First-principles data

PBE0-D3(BJ) run on gaseous YCp2I finished: shortest center-to-ligand Y-C distance = 2.601 Å, maximum Y-C distance between the central atom and its ligands = 2.613 Å, interatomic distance between the central yttrium atom and the iodine atom of the ligand = 2.894 Å, central Y atomic charge from intrinsic atomic orbitals = 1.17 e, q_Bader(Y), central atom = 1.94 e
r2SCAN meta-GGA run on non-crystalline InGaZnO4 formed by cooling at 270 kelvin per picosecond, Zn atom (bonded to 4 O at 1.94 to 2.02 Å), pristine, quenched model 3 (remark: such values missed their lab check; a learned potential made the glass) finished: zinc-67 quadrupolar coupling C_Q = -8.0 MHz, η (EFG) = 0.63
RPBE on r²SCAN geometries run on cubic TaC in Fm-3m, cubic, neutral tantalum monovacancy (remark: not checked against measurements) finished: E_form vs. elemental bulk Ta = 3.37 eV
transition-state theory on PBEsol with r²SCAN+rVV10's prefactor run on Cu self-adatom on Cu(111) (remark: the same calculation in r2SCAN+rVV10 missed its lab check on barriers; only a scale, as the barrier is under 3 kT) finished: hopping rate per path in the easiest direction at 25 °C = 2e+11 s⁻¹, hopping rate per path in the easiest direction at 100 °C = 3.2e+11 s⁻¹, hopping rate per path in the easiest direction at 250 °C = 5.4e+11 s⁻¹, hopping rate per path in the easiest direction at 400 °C = 7.2e+11 s⁻¹
HSE06 (relaxed in HSE06) run on an O vacancy in amorphous In-Zn oxide (In:Zn = 1:5) (remark: a learned potential made the glass; probably too shallow; leaves out levels buried in the valence band; some of its traps are shallow in r2SCAN, and may ionise in a larger cell) finished: std. dev. over sites of the occupied defect KS level, charge 0 = 0.31 eV
rev-vdW-DF2 run on bond-breaking step that turns adsorbed AlH3 into adsorbed AlH2 plus hydrogen adatom on Al/Rh-terminated RhAl(110) (remark: this method missed its lab check) finished: reaction barrier measured from the adsorbed reactant = 0.03 eV, apparent activation energy relative to the gas-phase reactant = -3.22 eV
HSE06 hybrid DFT run on nitrogen substituting for oxygen in amorphous indium gallium zinc oxide (In:Ga:Zn = 3:1:1), 4-fold O site, pre-defect distances 2.00/2.06 Å to Zn and 2.12/2.21 Å to In (remark: a learned potential made the glass; not checked against measurements, and a related check on crystals missed; the RPA puts such levels lower in energy; one site in one model) finished: E_CBM - E(+1/-1) = 0.56 eV
r2SCAN meta-GGA run on Gd-doped layered hexagonal GaN (8.33% of cation sites, layers held flat), epitaxially strained to the (0001) plane of the wurtzite phase at 0% biaxial strain, single Ga44Gd4N48 SQS (remark: not checked against measurements) finished: ΔE relative to the wurtzite film = 503.6 meV per formula unit
B3LYP-D4/C-PCM run on first transition state in the aqueous cleavage of the Si-N bond of Si(NH2)2F-NHSiH3 (a cluster model of silicon nitride) by water (helped by NH4⁺), 3 further explicit waters, etchant at 1 mol/L, associative path; at this point: Si-O forms finished: Si–N distance to the leaving group = 1.714 Å, magnitude of the imaginary frequency ν‡ = 38 cm⁻¹, bond-forming Si–O distance = 2.710 Å, attack angle relative to the bond to the leaving group = 80 deg
DD-PBE0 run on nitrogen substituting for oxygen in amorphous indium gallium zinc oxide (In:Ga:Zn = 1:1:2), O site originally coordinated by two Zn (1.97, 2.07 Å) and two In (2.13, 2.29 Å), Fermi level at the CBM, relative to ½N2 and ½O2 (remark: a learned potential made the glass; not checked against measurements, and a related check on crystals missed; one site in one model) finished: formation energy at charge +1 = 6.43 eV, formation energy at charge -1 = 3.47 eV
RPBE + defect scattering theory run on cubic NiSi2 in Fm-3m, cubic, aluminum on the silicon site (remark: not checked against measurements; the real crystal may never be dilute in its defects) finished: residual resistivity per atomic percent in the dilute limit = 1.65 μΩ cm per at.%
rev-vdW-DF2 run on splitting of CHCHC* into CHC* + CH* on the mixed nitrogen/titanium-terminated TiN(100) surface (remark: not checked against measurements) finished: reaction energy at infinite separation of the adsorbed species = 1.28 eV
r²SCAN+rVV10//rev-vdW-DF2 run on decomposition step of surface-bound cyclic C(CH2CH3)CH2CH2CH2CH2CH2 to cyclic C(CH2CH3)CH2CH2CH2CH2CH plus adsorbed H on Mo(321) (remark: the same calculation in rev-vdW-DF2 missed its lab check) finished: reaction barrier measured from the adsorbed reactant = 0.22 eV
HSE06 hybrid DFT run on zinc-blende SiC, carbon self-interstitial, 3C polytype, charge +1, spin 1/2, about D2 symmetry, nucleus: Si with 4 C at 1.86 to 1.89 Å, 4.4 Å from the atom with the most spin, mean of 4 alike (remark: the isotropic part lacks core polarization) finished: weakest principal silicon-29 hyperfine coupling = -12.5 MHz, intermediate-magnitude principal value of the ²⁹Si hyperfine tensor = -12.8 MHz, largest-magnitude principal value of the ²⁹Si hyperfine tensor = -17.3 MHz
CCSD(T)//ωB97X-D3(BJ) run on dissociative electron ionisation of an isolated RuOCl3 molecule into RuCl3⁺, atomic oxygen and 2 outgoing electrons (remark: not checked against measurements; some of this molecule's thresholds have a large triples correction) finished: 0 K thermochemical limit for the reaction = 13.76 eV
ωB97X-D3(BJ) run on intermediate of the gas-phase ligand exchange Ir(acac)(CO)2 + Al(CH3)2Cl → IrCl(CO)2 + Al(acac)(CH3)2, singlet, with both the old and the new bonds; acac: acetylacetonate finished: relative entropy at 298 K and 1 bar (vs. separated reactants) = -182.7 J/(mol K), net charge of the first reactant fragment from Hirshfeld population analysis = 0.12 e
r2SCAN meta-GGA run on amorphous Ga2O3 (a-Ga2O3), Ga atom (bonded to 4 O; to 5 O without the defect; 3.67 Å from the defect) at an O vacancy holding one H (charge +1; as H on metal; the missing O was bonded to 3 Ga; nearest metals Ga at 1.7 Å, Ga at 1.9 Å, Ga at 2.1 Å, Ga at 3.3 Å and Ga at 3.4 Å) (remark: such values missed their lab check; a learned potential made the glass) finished: NQCC C_Q for Ga-71 = 17.4 MHz, η (EFG) = 0.25
LAK + Boltzmann transport with a constant mean free path run on BaNi12B6 in R-3m, r2SCAN structure (remark: the same calculation in r2SCAN missed its lab check) finished: nH(295 K) from the magnitude of the mean Hall coefficient = 7.17 ×10²² cm⁻³, μ_Hall/ℓ (T = 295 K, MFP ℓ in nm) = 0.552 cm²/Vs
transition-state theory on r²SCAN+rVV10 run on bare (110) face of tungsten, reaction Hf(NMe2)4 → Hf(NMe2)3* + NMe2* (Hf(NMe2)4 = tetrakis(dimethylamido)hafnium) at a full inhibitor layer of iodoethane (bound by EtI → C2H4* + I* + ½ H2; 2.7 per nm²), less one molecule per cell,, cell footprint 1.48 nm², gas pressure set to 10 Pa (remark: not checked against measurements; from a constrained structure, not a true saddle; the inhibitors move aside, over an unknown barrier; the reference layer relaxed to a lower form; with estimated vibrations) finished: log10 of the first-order pre-exponential factor for reaction of the adsorbed species in s⁻¹ at 250 °C = 8.2, log10(k/s⁻¹) from the adsorbed state at 250 °C = 0.9
r2SCAN meta-GGA run on α-quartz SiO2(0001) with 9.7 F per nm², recoil ejection of O from the surface, O atom 1.87 Å below the topmost atom, with 2 O-Si bonds to the surface, recoil along the outward surface normal, 1.44 nm² cell, 0 K (remark: not checked against measurements) finished: rigid dissociation energy for loss of neutral O (no atoms relaxed) = 9.51 eV
HSE06-D3(BJ)//r²SCAN+rVV10 run on Cu2O(100) with 5.6 bridging OH per nm² (a model of copper's native oxide), reaction O-H* + MoCl5 → O-MoCl4* + HCl at a full inhibitor layer of (dimethylamino)trimethylsilane (bound by SiMe3(NMe2) + H* → SiC3H9* + C2H7N; 2.8 per nm²), less one molecule per cell,, 1.43 nm² cell (remark: not checked against measurements; its electronic state is in doubt) finished: ΔETS (vs. separated reactants) = -1.15 eV, activation barrier relative to the adsorbed state = 1.01 eV, ΔETS, inhibited minus uninhibited surface, each at its best site = 0.85 eV
r²SCAN ΔSCF on r²SCAN+rVV10 geometries run on clean (010) face of orthorhombic NiSi (Pnma, shortest axis b), B atom (in BCl2; bonded to 2 Cl, and to 2 Si of the surface) of reacted BCl3 (split into BCl2 (on Ni and Si) and Cl (on Si)), at a coverage of 0.89/nm² (remark: not checked against measurements; the thin slab distorts; the surface is metastable, as it has a lower form; other products may be lower) finished: work-function-corrected B 1s binding energy shift vs. B with 3 bonded Cl neighbours in BCl3 vapour (Φ of the adsorbate-free surface added) = -5.82 eV, initial-state component of the B 1s XPS chemical shift with respect to B coordinated by 3 Cl in gaseous BCl3, after addition of the adsorbate-free substrate's work function = -2.29 eV, B 1s binding-energy shift due to final-state effects, relative to boron bonded to 3 chlorine atoms in gaseous BCl3, after adding the work function of the surface without adsorbates = -3.53 eV
PBE0-D3(BJ)/SMD//B3LYP-D4 run on Si-O bond breaking by HCl(aq) in SiO2 modeled as a Si(OSiH3)2(OH)-OSiH3 cluster, adduct-free direct pathway, 1 M etchant as a preformed complex, 3 added explicit waters (remark: this method missed its lab check) finished: effective activation Gibbs energy at 25 °C (maximum rise above the lowest preceding minimum, reactants included) = 95.5 kJ mol⁻¹, per-bond log10 TST rate (rate in s⁻¹) for 1 M preassociated etchant at T = 25 °C = -3.9
scalar-relativistic CCSD(T) run on an isolated pair of neutral Rb and Zr atoms, lowest electronic state found, relative to the separate atoms (remark: not checked against measurements) finished: interatomic potential energy U(r) at r = 0.4 Å = 4344.4 eV, interatomic potential energy U(r) at r = 0.45 Å = 3180.6 eV, interatomic potential energy U(r) at r = 0.5 Å = 2290.0 eV, interatomic potential energy U(r) at r = 0.6 Å = 1238.5 eV, interatomic potential energy U(r) at r = 0.7 Å = 735.2 eV, interatomic potential energy U(r) at r = 0.8 Å = 466.9 eV
PW6B95-D3(BJ)//ωB97X-D3(BJ) run on initial complex formed between AlH(CH3)2 and HCOOH in the gas phase before protolytic cleavage to Al(HCOO)(CH3)2 and H2, singlet state (remark: not checked against measurements) finished: enthalpy change from the free reactants at 298 K = -104.4 kJ mol⁻¹
RPBE//rev-vdW-DF2 run on (CH3)3CN-covered Si-terminated tetragonal MoSi2(112), lateral cell area: 1.24 nm² (remark: not checked against measurements) finished: average formation energy ΔE_form per adsorbed species at 0.8 adsorbates/nm², with gaseous CH4, NH3 and H2 as references = 3.59 eV, average formation energy ΔE_form per adsorbed species at 1.6 adsorbates/nm², with gaseous CH4, NH3 and H2 as references = 3.69 eV, average formation energy ΔE_form per adsorbed species at 2.4 adsorbates/nm², with gaseous CH4, NH3 and H2 as references = 3.96 eV, average formation energy ΔE_form per adsorbed species at 3.2 adsorbates/nm², with gaseous CH4, NH3 and H2 as references = 4.26 eV, average formation energy ΔE_form per adsorbed species at 4.0 adsorbates/nm², with gaseous CH4, NH3 and H2 as references = 4.68 eV
RPBE + harmonic transition-state theory on rescaled rev-vdW-DF2 geometries and vibrations run on outward migration of oxygen at the Al/Ir-terminated (110) surface of IrAl, oxygen at 2.0 atoms per nm², moving from its lowest energy minimum at depths of 2.15 to 4.3 Å to its lowest at depths up to 2.15 Å (remark: not checked against measurements; a whole plane shifted sideways, so it may depend on the slab's size) finished: log₁₀(k/s⁻¹) at 200 °C = 6.9, log₁₀(k/s⁻¹) at 300 °C = 8.0, log₁₀(k/s⁻¹) at 400 °C = 8.7
r²SCAN ΔSCF run on amorphous oxide with a metal composition of In:Ga:Zn = 1:4:1, O atom (neighbours Ga at 1.82 Å (which has 4 O), Ga at 1.88 Å (4 O), Zn at 1.99 Å (4 O); H at 2.27 Å; 2.27 Å from the defect) at interstitial H (charge -1; as H on metal; nearest metals Ga at 1.6 Å, Ga at 1.7 Å, Ga at 2.9 Å, Ga at 3.1 Å and Ga at 3.2 Å) (remark: not checked against measurements; a learned potential made the glass; usually not the lowest form at this charge; without the cell's charged background, about 0.2 eV higher per unit of positive charge) finished: O 1s XPS binding energy shift vs. the mean over O atoms in the defect-free film = -0.65 eV
r²SCAN+rVV10 run on OH-terminated α-Al2O3(0001) with 15.3 bridging OH nm⁻², band of the antisymmetric C-H stretch of CH3 bonded to Si (6 modes per cell) at the reacting site after the step O-H* + SiMe3Cl → O-SiMe3* + HCl, A_cell = 1.4 nm² (remark: the product may have lower forms) finished: average length of the stretching bonds = 1.094 Å, bond-parallel Cartesian force constant k∥ between the two bonded atoms = 30.0 eV/Å²
r²SCAN+rVV10//rev-vdW-DF2 run on surface reaction Rh(CH2CHCH2)3(ads) + H(ads) → Rh(CH2CHCH2)2(ads) + CH3CHCH2(ads) on Rh(111) (remark: the same calculation in rev-vdW-DF2 missed its lab check; only an estimate, as no saddle converged; the slab's lower magnetic state isn't used) finished: reaction barrier referenced to the separately adsorbed reactants = 0.56 eV
ωB97M-V//r²SCAN+rVV10 run on CF2 adsorbed on hydroxylated hexagonal La2O3(0001), with 10.0 OH per nm², coverage 0.83 per nm², intact (remark: not checked against measurements; one of several forms of this termination; the surface is metastable, as it has a lower form; at best metastable, as a reacted form is lower in r2SCAN+rVV10; a bond of the surface opens) finished: energy of adsorption, negative when adsorption is favorable = -1.61 eV
ωB97M-V//r²SCAN+rVV10 run on amorphous Ta2O5 film surface with an areal OH density of 4.7/nm², H2 adsorbed on a full inhibitor layer of acetylacetone (enol) (bound by Hacac + OH* → C5H7O2* + H2O; 3.1 per nm²), slab cell with a surface area of 1.27 nm² (remark: r2SCAN+rVV10 missed its lab check on layers' densities and losses; one patch of a glass that a learned potential made; the slab has a lower form) finished: molecular adsorption energy (negative if bound) = -0.11 eV